DFT results

The (100) surface of SrRuIrGa2 (space group I-4m2) (12.7 Å film) was studied in DFT (PBEsol), where its density of states within about 0.2 eV of the Fermi energy equals 0.674 states/eV per atom. Within DFT (r2SCAN), Sr6Rh2Ag (10-10) (space group P-31m, No. 162) (12.7 Å film) is found to have a density of states within about 0.2 eV of the Fermi energy of 0.656 states/eV per atom. Y5RuIr4 (110) (space group P4/mmm, No. 123) (7.2 Å film) was studied in DFT (PBEsol) (remark: doubtful), where its density of states within about 0.2 eV of the Fermi energy equals 0.649 states/eV per atom. Within DFT (r2SCAN), CSi7 (100) (space group C2/m, No. 12) (11.2 Å film) is found to have a density of states within about 0.2 eV of the Fermi energy of 0.327 states/eV per atom.